DFT results

With PBEsol, we obtain for spinel Ni2GeO4 (pressure: 7.5 GPa) a calculated band-gap energy of 0.59 eV.
Calculations on tetragonal LaVO4 (-1% [100] uniaxial strain) with r2SCAN yield an energy difference ΔE with respect to the unstrained lattice of 0.974 meV atom⁻¹ and a σ_uniaxial (tensile > 0) of -1.813 GPa.
With HSE06, we obtain for tetragonal RbMgCuTe2 [I-4m2] (+3% [110] uniaxial strain) a mean transverse strain ε_trans of -0.816 %.
With r2SCAN, we obtain for tetragonal Rh3Ni5 [I-4m2] (remark: doubtful: it includes the strain energy of another functional's geometry) an E_f of 0.03 eV/atom.
With r2SCAN, we obtain for tetragonal Sr4Rh2Au2CN [I4/mmm] a K0 of 71 GPa.
With r²SCAN+rVV10, we obtain for trigonal W2Sn3S6Se4 [P3m1] an electronic DOS in a window of about ±0.4 eV centered on the Fermi energy of 0.226 states/eV per atom.
Measurements on Lu2Si2O7 (C2/m) find a refractive index of 1.74 (Ce-doped). Calculations on beta-Lu2Si2O7 with HSE06+BSE (remark: doubtful) yield a lowest direct exciton binding energy of 0.994 eV, a spectral position of the lowest-energy bright exciton of 5.529 eV and a real part of the complex refractive index at 589 nm with excitonic effects of 1.782.
With PBEsol, we obtain for tetragonal Be2SnPbAs4 [I-4] (pressure: 3 GPa) a volume per atom of 21.5 Å3/atom.
With PBEsol, we obtain for VCo2PdN [P4/mmm] an E_f of -0.33 eV/atom.
Calculations on IrGe4 [P3121] (-1.5% biaxial strain in the (0001) plane) with N12 yield an electronic DOS in a window of about ±0.4 eV centered on the Fermi energy of 0.254 states/eV per atom.
Calculations on orthorhombic CrRh5 [Cmmm] with TM yield a magnetic moment per atom of 0.14 μB/atom.
Experimentally, ZrO2 (tetragonal, P42/nmc) has a smallest direct gap of 5.87 eV (film, nanostructure, 5 nm layers in Al2O3 nanolaminate, Al2O3 absorption subtracted, optical transmission and reflection). Calculations on ZrO2 [P42/nmc] with HSE06 yield a calculated lowest direct bandgap of 5.832 eV.